First-principles data

Be<sub>4</sub>Se<sub>3</sub>S (space group P6<sub>3</sub>mc), (11-20)-oriented surface by r²SCAN => γ<sub>surf</sub> 0.5 J/m^2
NaAlZr<sub>2</sub>N<sub>4</sub> (space group Cmcm), (001)-oriented surface by r2SCAN+rVV10 => γ<sub>surf</sub> 1.4 J/m^2
ZnAl<sub>2</sub>SiN<sub>4</sub> (space group Pmc2<sub>1</sub>), (100)-oriented surface by r²SCAN => γ<sub>surf</sub> 2.4 J/m^2
NaSnTe (space group P-3m1), (0001)-oriented surface by r2SCAN+rVV10 => γ<sub>surf</sub> 0.2 J/m^2
Co<sub>7</sub>AlO<sub>12</sub> (space group R-3), (0001)-oriented surface, spin polarization neglected by r²SCAN => γ<sub>surf</sub> 2.1 J/m^2
Cu<sub>3</sub>P (space group I-43d), (110)-oriented surface by r²SCAN (remark: perhaps lowered by a distortion) => γ<sub>surf</sub> 1.0 J/m^2
Mo<sub>9</sub>O<sub>23</sub>F<sub>8</sub> (space group Cm), (111)-oriented surface by r2SCAN+U+rVV10 => γ<sub>surf</sub> 0.5 J/m^2
NaBiTi<sub>2</sub>O<sub>6</sub> (space group I4mm), (114)-oriented surface by r²SCAN => γ<sub>surf</sub> 0.9 J/m^2
SrLuMgGa<sub>2</sub>Se<sub>6</sub>F (space group P312), (2-1-12)-oriented surface by r2SCAN+rVV10 => γ<sub>surf</sub> 0.5 J/m^2
KV2Mo2O8(AsO4) (space group P212121), (001) surface by r2SCAN+rVV10 => γ<sub>surf</sub> 0.5 J/m^2
IrAsSe (space group R-3), (01-15)-oriented surface by r2SCAN+rVV10 (remark: may be polar) => γ<sub>surf</sub> 1.8 J/m^2
BaHg (space group Pm-3m), (110)-oriented surface by r²SCAN => γ<sub>surf</sub> 0.5 J/m^2
NaTi<sub>9</sub>Ta<sub>3</sub>C<sub>8</sub>O<sub>6</sub> (space group P31m), (0001)-oriented surface by r²SCAN => γ<sub>surf</sub> 0.3 J/m^2
CuSc<sub>3</sub>SiS<sub>7</sub> (space group P6<sub>3</sub>), (10-11)-oriented surface by r²SCAN (remark: perhaps lowered by a distortion) => γ<sub>surf</sub> 0.6 J/m^2
YTiSi (space group P4/nmm), (001)-oriented surface by r²SCAN => γ<sub>surf</sub> 0.8 J/m^2
Ta<sub>4</sub>CN<sub>3</sub> (space group P-6m2), (10-10)-oriented surface by r²SCAN => γ<sub>surf</sub> 2.8 J/m^2
TlCuZn<sub>14</sub>S<sub>16</sub> (space group I-42m), (110)-oriented surface by r²SCAN => γ<sub>surf</sub> 0.8 J/m^2
Cu(HSO<sub>4</sub>)<sub>2</sub> (space group P2<sub>1</sub>/c), (011)-oriented surface by r2SCAN+U+rVV10 => γ<sub>surf</sub> 0.2 J/m^2
Ca<sub>3</sub>SbN (space group P6<sub>3</sub>/mmc), (11-20)-oriented surface by r²SCAN => γ<sub>surf</sub> 0.9 J/m^2
Cd<sub>2</sub>TeS (space group P-4m2), (001)-oriented surface by r2SCAN+rVV10 => γ<sub>surf</sub> 0.5 J/m^2
SrBeF<sub>4</sub> (space group P2<sub>1</sub>/c), (010)-oriented surface by r²SCAN => γ<sub>surf</sub> 0.4 J/m^2
Sr4Cd2As2Se3 (space group P63/mmc), (0001) surface by r2SCAN+rVV10 => γ<sub>surf</sub> 0.7 J/m^2
SnGe<sub>9</sub> (space group P2/c), (211)-oriented surface by r2SCAN+rVV10 (remark: perhaps lowered by a distortion) => γ<sub>surf</sub> 1.2 J/m^2
KC<sub>2</sub>PO<sub>4</sub>N<sub>4</sub>H<sub>6</sub> (space group Fdd2), (010)-oriented surface by r²SCAN => γ<sub>surf</sub> 0.3 J/m^2
NaInB<sub>2</sub>N<sub>2</sub> (space group P6<sub>3</sub>/mmc), (0001)-oriented surface by r²SCAN => γ<sub>surf</sub> 0.0 J/m^2
LaAl<sub>3</sub>C<sub>3</sub> (space group P6<sub>3</sub>mc), (10-11)-oriented surface by r²SCAN (remark: may be polar) => γ<sub>surf</sub> 1.5 J/m^2
ScHf<sub>5</sub>Pd<sub>16</sub>Si<sub>7</sub> (space group Pmm2), (100)-oriented surface by r²SCAN => γ<sub>surf</sub> 1.7 J/m^2
Cs<sub>4</sub>NaSnWO<sub>3</sub>F<sub>9</sub> (space group R3m), (0001)-oriented surface by r²SCAN => γ<sub>surf</sub> 0.2 J/m^2
Rb<sub>3</sub>AsSe<sub>4</sub> (space group Pnma), (011)-oriented surface by r²SCAN => γ<sub>surf</sub> 0.2 J/m^2
Hf<sub>2</sub>Co (space group Fd-3m), (331)-oriented surface, spin polarization neglected by r²SCAN => γ<sub>surf</sub> 2.1 J/m^2
YFeNiSi<sub>2</sub> (space group I-4m2), (001)-oriented surface by r²SCAN => γ<sub>surf</sub> 1.8 J/m^2
Lu<sub>5</sub>MgHf<sub>2</sub>N<sub>8</sub> (space group C2/m), (001)-oriented surface by r²SCAN => γ<sub>surf</sub> 1.4 J/m^2